First-principles data

With HSE06+rVV10 on r²SCAN+rVV10 geometries, we obtain for one Sb atom on free-standing monolayer InSe with one Se vacancy in the upper face (where it lands from above, in a periodic sheet of 63 atoms) a highest occupied molecular orbital (HOMO) energy with respect to the vacuum on the atom's side of the sheet of -6.24 eV and a lowest unoccupied level relative to vacuum on the atom side of -5.34 eV.